DFT results

| Compound | Space group | System | Theory | Surface energy γ [J/m²] |
|---|---|---|---|---|
| CsPd2P2 | I4/mmm, #139 | (103) facet | DFT (r2SCAN) | 0.44 |